crystal	system	method	remark	result
the reaction Ni(iPr-amd)* → Ni(CH3CH(CH3)NC(CH3)NC(CH3)CH3)* + H* on Al-terminated NiAl(100)	iPr-amd: N,N'-diisopropylacetamidinate	harmonic transition-state theory on rev-vdW-DF2	this method missed its lab check on barriers; the barrier may be too low, as DFT didn't follow the whole path	log₁₀ of the forward rate constant k_f (s⁻¹) at 200 °C 7.2; log₁₀ of the forward rate constant k_f (s⁻¹) at 300 °C 8.3; log₁₀ of the forward rate constant k_f (s⁻¹) at 400 °C 9.0; log10 of the site-normalized backward rate constant in s⁻¹ at unit coverages, 300 °C 4.7
gaseous V(NEtMe)	name: (ethylmethylamido)vanadium	binary-encounter-Bethe (BEB) theory on G0W0 levels//ωB97X-D3(BJ)	not checked against measurements	electron collisional ionisation rate coefficient in a Maxwellian plasma with kT_e = 2 eV 1.7e-15 m³/s; electron collisional ionisation rate coefficient in a Maxwellian plasma with kT_e = 3 eV 8.1e-15 m³/s; electron collisional ionisation rate coefficient in a Maxwellian plasma with kT_e = 5 eV 3.6e-14 m³/s; electron collisional ionisation rate coefficient in a Maxwellian plasma with kT_e = 10 eV 1.4e-13 m³/s
step HCOOH* + O* → HCOO* + OH* on Ru(0001) with a preadsorbed O coverage of 5.9 nm⁻²	surface cell area 1.02 nm²	r2SCAN+rVV10//rev-vdW-DF2	not checked against measurements	energy change of the surface reaction, each species adsorbed on its own -0.31 eV
wurtzite Al₀.₆₇Sc₀.₃₃N(0001) film sandwiched between Ti-terminated TiN(111) electrodes under short-circuit conditions	8 cation planes thick, ordered alloy with zigzag chains of the rarer cation, rock-salt TiN strained to fit the film, abrupt single-domain model, polarized from bottom to top, with one added H atom in the layer of cation plane 7 from the bottom, one per 55 Å², neutral cell	r2SCAN+rVV10	not checked against measurements; the electrode is strained by up to 5.6%	d_NN(H–Sc) for the added H, after relaxation 2.21 Å; d_NN(H–N) for the added H, after relaxation 1.03 Å; d_NN(H–Al) for the added H, after relaxation 2.09 Å